According to GFN1-xTB (tight binding), Ge$_3$Si$_2$C [#44] has a density of states within about 0.2 eV of the Fermi level of 0.032 states/eV per atom.
At the DFT (LDA) level, Ge$_2$C$_3$ [#160] shows a density of states within about 0.2 eV of the Fermi level of 0.128 states/eV per atom.
According to DFT (LDA), tin monophosphide [#225] (same cell size and shape as SnAs) has a density of states within about 0.2 eV of the Fermi level of 0.332 states/eV per atom, a mean Fermi velocity of 13.76 10⁵ m/s, a shear modulus (Hill average) of 40.62 GPa, a Young's modulus (Hill average) of 96.58 GPa, an elastic constant C11 of 117.1 GPa and an elastic constant C12 of 19.03 GPa.
According to DFT (r2SCAN), RhCuAl$_2$ [#99] (under biaxial strain of -1% in the (001) plane) has a density of states within about 0.2 eV of the Fermi level of 0.400 states/eV per atom and a mean Fermi velocity of 5.032 10⁵ m/s.
According to DFT (PBE), In$_2$AgZn [#225] has a density of states within about 0.2 eV of the Fermi level of 0.403 states/eV per atom, a mean Fermi velocity of 13.88 10⁵ m/s, an elastic constant C11 of 41.48 GPa, an elastic constant C12 of 48.48 GPa and an elastic constant C44 of 4.30 GPa.
According to rSCAN, LaCuSi [#194] (remark: doubtful) has a density of states within about 0.2 eV of the Fermi level of 0.317 states/eV per atom.
At the DFT (PBE) level, TaRuCo$_2$ [#123] (+1.5% [001]/[110] shear strain) shows a density of states within about 0.2 eV of the Fermi level of 1.081 states/eV per atom, a mean Fermi velocity of 3.110 10⁵ m/s, an energy relative to the unstrained cell of 1.557 meV/atom and a shear stress of 2.581 GPa.
According to revPBE, WC-type vanadium(III) nitride [#187] (remark: doubtful) has a density of states within about 0.2 eV of the Fermi level of 0.147 states/eV per atom.
According to DFT (r2SCAN), LiLaSnP$_2$ [#47] has a density of states within about 0.2 eV of the Fermi level of 0.270 states/eV per atom.
According to DFT (r2SCAN), Ti$_2$Fe$_4$SnC [#123] (remark: doubtful: the average over energy may be far from the value at the Fermi level itself, and can even change the other way) has a density of states within about 0.2 eV of the Fermi level of 0.132 states/eV per atom.
At the rev-vdW-DF2 level, SbBN$_2$ [#187] shows a density of states within about 0.2 eV of the Fermi level of 0.531 states/eV per atom and a mean Fermi velocity of 5.223 10⁵ m/s.
According to PBE+SOC, Ag$_2$PdSn [#6] (+2% biaxial strain parallel to (001), zero out-of-plane strain) has a density of states within about 0.2 eV of the Fermi level of 0.409 states/eV per atom.